A surface O atom (bonded to Si, and to Sn of the adsorbate; accepting an H bond from O; 0.1 Å above the adsorbate-free surface's top heavy atom) beside reacted Sn(NMe2)4 (turned into C8H26N4Sn (with H2 from the slab, on O)) on α-SiO₂(0001) (quartz) with 9.7 geminal Si–OH groups per nm² (coverage 0.70 per nm²) was studied in r2SCAN ΔSCF on r2SCAN+rVV10 geometries (remark: its lab check passed, but had no case like this; other products may be lower), where its O 1s core-electron binding energy (CEBE) from the adsorbate-free substrate's vacuum level on a scale anchored to one measured line equals 537.22 eV, its O 1s chemical shift referenced to the substrate's own O 1s line equals -0.78 eV, its initial-state part of BE(O 1s) − BE(substrate O 1s) equals -0.02 eV and its O 1s final-state shift vs. the substrate line equals -0.76 eV.
Within LAK on r2SCAN geometries, an O atom (bonded to 1 In and 2 Ga at 1.82 to 2.24 Å) in non-crystalline In–Ga–Zn oxide with [In]:[Ga]:[Zn] = 4:2:3 (defect-free, quenched sample 4) (remark: such values missed their lab check; a learned potential made the glass) is found to have an oxygen-17 quadrupolar coupling C_Q of 4.82 MHz.
An O atom (bonded to 1 Ga and 3 Zn; to 1 Ga and 2 Zn without the defect; 3.44 Å from the defect) at interstitial H (charge -1; as a hydroxyl; nearest metals Zn at 2.4 Å, Zn at 2.5 Å, Zn at 2.6 Å, In at 2.6 Å and Ga at 2.8 Å) in InGaZnO₄ with an amorphous structure was studied in DFT-r2SCAN (remark: not checked against measurements; a learned potential made the glass; it may ionize in a larger cell; metals trap two of the electrons, and in HSE06 such forms are almost never as stable as charge +1; without the cell's charged background, about 0.2 eV higher per unit of positive charge; with the core hole its sign may differ), where its initial-state ΔBE(O 1s) vs. the O mean in the defect-free film equals -0.05 eV and its initial-state oxygen 1s core-electron binding energy minus that of the same atom without the defect equals -0.42 eV.
Within DFT-HSE06, Cu on Zn's site next to a vacancy of Zn in wurtzite ZnO in P63mc (charge 0, spin 3/2, about C1 symmetry, nucleus: Cu with 4 O at 1.82 to 1.94 Å, part of the defect and with the most spin) (remark: not checked against measurements; sensitive to the k-mesh; rough, as it's sensitive to the k-mesh) is found to have a ⁶³Cu quadrupole coupling constant C_Q of 68.2 MHz and a quadrupole asymmetry parameter of 0.63.
Within optB86b-vdW, a 5-layer stack of MoS2 in AbA BcB CbC BcB AbA stacking (sites lettered from the bottom, anions in capitals) (remark: not checked against measurements) is found to have a site-averaged electrostatic potential difference φ_2 − φ_1 (layers indexed bottom to top) of -50.2 mV, a site-averaged electrostatic potential difference φ_3 − φ_2 (layers indexed bottom to top) of -1.4 mV, a site-averaged electrostatic potential difference φ_4 − φ_3 (layers indexed bottom to top) of 1.4 mV and a site-averaged electrostatic potential difference φ_5 − φ_4 (layers indexed bottom to top) of 50.2 mV.
Ge on N's site in wurtzite AlN in P63mc (net spin 2 μB at charge +3 and 3 μB at charge +2) was studied in DFT-r2SCAN (remark: one charge is never the lowest (negative U); a lower electronic state was found; such values missed their lab check), where its emission linewidth at 0 K for electron capture by the +3 charge state equals 0.51 eV.
e + ScCl₂(NCO) → Cl + ScCl(NCO)+ + 2e (dissociative ionization, gas phase) was studied in B2GP-PLYP-D3(BJ)//ωB97X-D3(BJ) (remark: not checked against measurements), where its thermodynamic energy threshold E_thr at 0 K equals 12.15 eV.
N migration by the interstitial mechanism in TaC in Fm-3m was studied in r2SCAN + harmonic transition-state theory (remark: not checked against measurements; most of the impurity would be trapped at vacancies, so a measured diffusivity would be lower), where its base-10 logarithm of the diffusivity D (m²/s) at 100 °C equals -21.1, its base-10 logarithm of the diffusivity D (m²/s) at 400 °C equals -14.7, its base-10 logarithm of the diffusivity D (m²/s) at 800 °C equals -11.6, its apparent activation energy of the diffusion coefficient at 400 °C equals 1.08 eV and its common logarithm of the diffusion frequency factor D₀ in m²/s at 400 °C equals -6.6.
atomic H adsorbed on GaN(0001), with H on three in four of the top Ga atoms (coverage 0.95 per nm²) was studied in rev-vdW-DF2//r2SCAN+rVV10 (remark: not checked against measurements; the slab has an unscreened polarization field; at best metastable, as a reacted form is lower in r2SCAN+rVV10; a bond of the surface opens), where its energy of adsorption, negative when adsorption is favorable equals -1.23 eV and its adsorption energy relative to ½ H₂ equals 1.20 eV.
Within RPBE//r2SCAN+rVV10, the reaction Hf* + 4 F* + 2 Hhfac(g) → Hf vacancy + HfF2(hfac)2(g) + 2 HF(g) at a top Hf atom (originally bonded to already come out onto the surface, 6.3 Å from its site, and has 6 F) on fluorinated m-HfO₂(-111) with 18.3 F/nm² (in a rebuilt form of the surface, 1.31 nm² cell) (remark: r2SCAN+rVV10 missed its lab check on which materials etch; the surface has many rebuilt forms, and lower ones may exist; the surface is metastable, as it has a lower form) is found to have an overall energy of reaction per atom etched of 1.37 eV.
Tetrakis(ethylmethylamido)hafnium adsorbed on a full inhibitor layer of aniline (bound by aniline + OH* → C6H6N* + H2O; 4.2 per nm²) on amorphous HfO₂ surface with an OH density of 6.7 nm⁻² (1.19 nm² cell, gas at 10 Pa) was studied in transition-state theory on ωB97M-V//r2SCAN+rVV10 (remark: not checked against measurements; crowded by its periodic images; one patch of a glass that a learned potential made; with estimated vibrations), where its common logarithm of the fraction of sites occupied by the intact molecule at equilibrium at 250 °C, disregarding reactions equals -8.2.
β-LiPb in Pm-3m, No. 221 was studied in TASK (remark: not checked against measurements; the lattice has imaginary phonons at 295 K in one or more functionals), where its ballistic-limit conductance per cross-sectional area, current crossing the (001) plane equals 0.793 ×10¹⁵ S/m², its ballistic-limit conductance per cross-sectional area, current crossing the (110) plane equals 0.917 ×10¹⁵ S/m², its ballistic-limit conductance per cross-sectional area, current crossing the (111) plane equals 1.01 ×10¹⁵ S/m² and its ⟨G/A⟩ in the ballistic limit, averaged over all plane normals equals 0.909 ×10¹⁵ S/m².
V_O–Cl complex near the a-HfO₂/a-In₃GaZn₂O₈ interface (0.5 Å into the amorphous In3GaZn2O8 from interface 1) was studied in DFT-HSE06 (remark: one site in one model; a lower structure may be missing; not checked against measurements), where its ΔE of the passivation reaction with Cl₂ molecules as reference, E_F = midgap of a-In₃GaZn₂O₈ (ΔE < 0 exothermic) equals -1.14 eV and its reaction energy of passivation by HCl with release of 1/2 H₂, Fermi level at midgap of amorphous In₃GaZn₂O₈ (negative = exothermic) equals -0.16 eV.
A Ga atom (bonded to 4 O; 3.07 Å from the defect) at an O vacancy (charge +2; the missing O was bonded to 3 Ga; nearest metals Ga at 2.1 Å, Ga at 2.1 Å, Ga at 2.3 Å, Ga at 2.7 Å and Ga at 3.1 Å) in amorphous Ga2O3 was studied in DFT-r2SCAN (remark: not checked against measurements; a learned potential made the glass; without the cell's charged background, about 0.2 eV higher per unit of positive charge; with the core hole its sign may differ), where its initial-state ΔBE(Ga 1s) vs. the Ga mean in the defect-free film equals 0.03 eV and its initial-state gallium 1s core-electron binding energy minus that of the same atom without the defect equals -0.07 eV.
Within DFT-r2SCAN, Ge on Si's site in β-Si3N4 in P63/m (net spin 1 μB at charge -1 and 0 μB at charge -2) (remark: one charge is never the lowest (negative U); it has rearranged away from the named sites; one vibration describes it poorly; such barriers missed their lab check, and real ones can be far lower) is found to have an electron capture barrier E_b (classical, CCD, initial charge state q = -1) of 0.80 eV, a Marcus barrier for electron capture in charge state -1 of 0.01 eV and a Marcus barrier for hole capture in charge state -2 of 0.10 eV.
Within ωB97M-V//PBE0-D3(BJ), the gas-phase reaction WCp2H2 → WCp2H + H (remark: not checked against measurements) is found to have a DH_298 (bond dissociation enthalpy) of 304.9 kJ mol⁻¹, a Gibbs free energy of reaction at 298 K and 1 bar of 267 kJ mol⁻¹, a Gibbs free energy of reaction at 500 K and 1 bar of 242 kJ mol⁻¹ and a Gibbs free energy of reaction at 700 K and 1 bar of 216 kJ mol⁻¹.